1. GeSb$_{4}$S$_{8}$ [F-43m, No. 216]: r2SCAN+rVV10 formation energy -0.3 eV per atom
2. WVTa [I4mm, No. 107], (001) surface: DFT (r2SCAN) surface energy 2.9 J/m²